Compound; Case; Method; Remark; Result
gaseous CF2BrI; name: bromodifluoroiodomethane; ωB97M-V without VV10//ωB97X-D3(BJ); not checked against measurements; mean static electronic polarizability volume α′ 10.6 Å³
gaseous IrHCl3; name: trichlorohydridoiridium; ωB97M-V//ωB97X-D3(BJ); -; "Ir-centred 5d character of the orbital holding the additional electron in the structurally relaxed anion 66 %; Cl-centred 3p character of the orbital holding the additional electron in the structurally relaxed anion 33 %; r_rms (added-electron orbital, anion at its optimized geometry) 1.8 angstrom"
the gas-phase abstraction ScBr3 + H → ScBr2 + HBr; -; PW6B95-D3(BJ)//ωB97X-D3(BJ); the same calculation in ωB97M-V missed its lab check on transition metals' reaction enthalpies; ΔrH(298 K) 60.9 kJ mol⁻¹
tetragonal P42/nmc ZrO₂ containing 12.5 substitutional Si atoms per 100 cation sites (dopants successively filling adjacent cation sheets normal to the polar phase's [100] direction); stress-free, Zr28Si4O64 cell; LDA; "not checked against measurements; the tetragonal cell is distorted, and is tetragonal only on average"; "pseudocubic short-axis length 5.031 angstrom; intermediate pseudocubic lattice parameter 5.052 angstrom; largest pseudocubic lattice parameter 5.081 angstrom"